First-principles data

Task: estimate the DFT-r2SCAN result for Sc₄NdCaO₈ (P2₁/c).
Answer: shear elastic modulus 90 GPa and modulus of elasticity in tension 229 GPa

Task: estimate the DFT-r2SCAN result for a (112) slab of AuMg₂Y (Cmcm).
Answer: E_surf 1.02 J m-2

Q: What does DFT-HSE06 give for SnAu₂MgO₄ (Pnnm)?
A: The V/N is 13.4 Å³/atom.

Q: What does r²SCAN0 give for Ca₁₆NaCs₁₅I₁₆Br₃₂ (Fmm2)?
A: The E_form is -2.19 eV/atom.

Task: estimate the DFT-HSE06 result for PbCa₁₅O₁₆ (Im-3m).
Answer: calculated electronic band gap 3.82 eV

Task: estimate the DFT-HSE06 result for AlB₃C₃ (P6₃22).
Answer: calculated electronic band gap 1.08 eV

Task: estimate the DFT-r2SCAN result for Ta₂Hf₄C₅ (C2/m).
Answer: ρ 13.17 g/cm³, decomposition energy (negative if stable) 25 meV/atom, cohesive energy Ec 8.18 eV/atom and density of states at the Fermi level 0.25 per eV per atom

Q: What does DFT-HSE06 give for copper silver selenide (AgCuSe) (C2/m)?
A: The calculated electronic band gap is 1.08 eV.

Task: estimate the DFT-HSE06 result for BeBaTe₂ (I-42d).
Answer: calculated electronic band gap 1.71 eV

Task: estimate the r²SCAN+U result for Li2PbW2TeO12 (P2/c).
Answer: decomposition energy (negative if stable) 15 meV/atom

Task: estimate the DFT-HSE06 result for InAlSiO5 (Pnma).
Answer: calculated minimum direct band gap 4.80 eV

Q: What does DFT-r2SCAN give for SnCdCs₂O₄ (I-4)?
A: The V/N is 21.2 Å³/atom.

Task: estimate the DFT (LDA) result for Ru₄WZrSc₂ (R-3m).
Answer: net magnetic moment μ 0.00 μB/atom

Task: estimate the BEEF-vdW against the same mixture result for BePt₈ (I4/mmm) (compare: mixture).
Answer: ΔE vs. competing-phase mixture (BEEF-vdW) 68 meV/atom

Task: estimate the r²SCAN+rVV10 result for Ra₂N (P6₃mc).
Answer: calculated electronic band gap 0.00 eV

Task: estimate the DFT-r2SCAN result for Al₈Cu₆Ni (Pm-3m).
Answer: V/N 13.3 Å³/atom